Simulation summary

Calculations on interstitial H (H_i) in 4H-SiC (polytype 4H, total charge Q = +1, local symmetry Cs) with RPBE at r2SCAN's lattice yield a H–C bond length at the defect of 1.124 angstrom.